First-principles data

amorphous 2:1:3 indium-gallium-zinc oxide, Zn atom (bonded to 4 O; to 5 O without the defect; 2.10 Å from the defect) at an O vacancy (charge +2; the missing O was bonded to 1 In, 1 Ga and 2 Zn; nearest metals Zn at 2.1 Å, Zn at 2.3 Å, In at 2.4 Å, Ga at 2.4 Å and Zn at 3.3 Å) by r2SCAN (remark: not checked against measurements; a learned potential made the glass; without the cell's charged background, about 0.2 eV higher per unit of positive charge; with the core hole its sign may differ) -> initial-state zinc 1s core-electron binding energy minus its mean value in the film without defects 0.50 eV, Zn 1s binding energy shift in the initial-state approximation, relative to the same atom without the defect 0.85 eV
amorphous GaZnO_x (Ga/Zn = 1/5), Zn atom (bonded to 4 O; 2.55 Å from the defect) at interstitial H (charge +1; as a hydroxyl; nearest metals Zn at 2.5 Å, Ga at 2.5 Å, Zn at 2.5 Å, Zn at 2.6 Å and Zn at 2.7 Å) by r2SCAN (remark: not checked against measurements; a learned potential made the glass; without the cell's charged background, about 0.2 eV higher per unit of positive charge; with the core hole its sign may differ) -> initial-state zinc 1s core-electron binding energy minus its mean value in the film without defects 0.06 eV, Zn 1s binding energy shift in the initial-state approximation, relative to the same atom without the defect 0.21 eV
amorphous In-Ga-Zn oxide (In:Ga:Zn = 1:3:6), Zn atom (bonded to 4 O; 3.33 Å from the defect) at interstitial H (charge +1; as a hydroxyl; nearest metals Zn at 2.5 Å, Ga at 2.7 Å, In at 2.8 Å, Zn at 3.0 Å and Zn at 3.1 Å) by r2SCAN (remark: not checked against measurements; a learned potential made the glass; without the cell's charged background, about 0.2 eV higher per unit of positive charge; with the core hole its sign may differ) -> initial-state zinc 1s core-electron binding energy minus its mean value in the film without defects 0.22 eV, Zn 1s binding energy shift in the initial-state approximation, relative to the same atom without the defect -0.07 eV
amorphous 1:1:2 indium-gallium-zinc oxide, Zn atom (bonded to 4 O; 3.59 Å from the defect) at an O vacancy (charge 0; the missing O was bonded to 1 In, 1 Ga and 2 Zn; nearest metals Zn at 1.8 Å, In at 1.9 Å, Zn at 1.9 Å, Ga at 2.5 Å and Zn at 3.4 Å) by r2SCAN (remark: not checked against measurements; a learned potential made the glass; with the core hole its sign may differ) -> initial-state zinc 1s core-electron binding energy minus its mean value in the film without defects -0.38 eV, Zn 1s binding energy shift in the initial-state approximation, relative to the same atom without the defect -0.06 eV